DFT results

1. La3AlS6 (space group Cmc2_1): r2SCAN formation enthalpy -2.2 eV atom⁻¹
2. Ti2VO4 (space group C2/m): r2SCAN+U mass per unit volume 4.47 g/cm3, E_hull (compound itself excluded from the hull) 37 meV/atom
3. CaAg2O4 (space group I4_1/a): r2SCAN bulk elastic modulus 111 GPa
4. triclinic distrontium divanadate: r2SCAN+U formation enthalpy -2.9 eV atom⁻¹
5. Mg5Se4S (space group Immm): r2SCAN magnetic moment 0.0 μ_B/atom
6. ZrTi2 (space group P6/mmm), (11-22) facet: r2SCAN specific surface energy 1.9 J m⁻²
7. Mn3Fe (space group Immm), (100) facet: r2SCAN specific surface energy 1.8 J m⁻²
8. ZnTi4N3 (space group P6_3/mmc): r2SCAN bulk elastic modulus 201 GPa
9. Li2HgCl4 (space group I-42m): HSE06 calculated E_g (direct) 4.26 eV
10. PdSe2I6 (space group P-1), (11-1) facet: r2SCAN+rVV10 specific surface energy 0.2 J m⁻²
11. wurtz-stannite CZSiS: r2SCAN+rVV10 bulk elastic modulus 90 GPa
12. Zn2TeO5 (space group C2/c): r2SCAN magnetic moment 0.0 μ_B/atom